Simulation summary

GGA-PBEsol predicts that the (010) face of lanthanum(III) sulfide (La2S3) (space group C2/m, No. 12) (6.3 Å slab) has an electron affinity (EA) of 2.61 eV.
HSE predicts that the (11-20) surface of ZnGeN2 (space group R3m) (8.0 Å film) has an electron affinity (EA) of 4.69 eV.
r²SCAN+rVV10 gives a (110)-oriented Sr2Mn2SnO8 surface (space group C2/m, No. 12) (15.5 Å slab) an electron affinity (EA) of 3.32 eV.
r²SCAN+D4 predicts that a sheet of Sb3AsSe6 (space group P21/m) (2 layers) has an electron affinity (EA) of 4.49 eV.
HSE predicts that a (100)-oriented PbB2Se4 surface (space group I422, No. 97) (7.4 Å slab) has an electron affinity (EA) of 3.73 eV.
HSE06+D3 predicts that a two-dimensional (2D) nanosheet of chromium disulfide (CrS2) (space group R3m, No. 160) (1 ML) has an electron affinity (EA) of 4.73 eV.
HISS gives the (001) surface of HfFe4Ge6 (space group I-42m) (8.6 Å film) an electron affinity (EA) of 4.68 eV.
r²SCAN predicts that the (11-20) surface of Ra2AsI (space group R-3m) (7.4 Å film) has an electron affinity (EA) of 2.31 eV.
rVV10 gives a two-dimensional (2D) nanosheet of TiSnPt2Se8 (space group Cm, No. 8) (1 ML) an electron affinity (EA) of 4.95 eV.
HSEsol gives a two-dimensional (2D) nanosheet of MnTe2S6 (space group C2/m, No. 12) (1 ML) an electron affinity (EA) of 5.72 eV.
HISS gives a (11-20)-oriented Cd2HgSSe2 surface (space group P3m1, No. 156) (8.5 Å slab) an electron affinity (EA) of 4.21 eV.
HSE predicts that the (010) surface of BaCuBiTe3 (space group P21/m) (13.2 Å film) has an electron affinity (EA) of 3.38 eV.
r²SCAN gives the (010) surface of In2MnNiO6 (space group P21/c) (5.3 Å film) an electron affinity (EA) of 4.93 eV.
PBEsol+D3 predicts that a (11-20)-oriented CsZnAs surface (space group P-6m2, No. 187) (6.3 Å slab) has an electron affinity (EA) of 2.09 eV.
r²SCAN+D3(BJ) gives a two-dimensional (2D) nanosheet of BiSb3SeTe5 (space group Cm, No. 8) (layer count 2) (remark: doubtful) an electron affinity (EA) of 4.19 eV.
r²SCAN gives the (010) surface of In3Al2P3Sb2 (space group Cm) (6.3 Å film) an electron affinity (EA) of 4.66 eV.